First-principles data

We ran r2SCAN+rVV10 on AgPaSe3 in C2/m and found that its volume is 26.8 Å³/atom.
When tetragonal MgBeH4 in I4_1/amd is calculated with DFT-r2SCAN, the volume is 8.2 Å³/atom.